Calculated properties

Q: What does r2SCAN on HSE06 geometries give for Mg on Ga's site next to a vacancy of P in zinc-blende GaP (F-43m) (charge +1, spin 1/2, about C3v symmetry, nucleus: Ga with 4 P at 2.36 to 2.39 Å, 3.67 Å from the atom with the most spin, mean of 3 alike) (remark: this charge is never the stable one)?
A: The local spin population from Voronoi analysis is 0.006 electrons.

Task: estimate the DD-PBE0 on HSE06 geometries result for a Si–Si defect pair (Si_Hf–Si_Hf) in hafnium zirconate (Pc, No. 7) (polar orthorhombic phase, Hf and Zr in alternate (001) planes, charge +1, spin 1/2, about C1 symmetry, nucleus: Zr with 7 O at 2.09 to 2.29 Å, 3.7 Å from the atom with the most spin) (remark: a lower, rearranged state exists).
Answer: ⁹¹Zr quadrupole coupling constant C_Q 33.0 MHz and local spin population from Voronoi analysis 0.000 electrons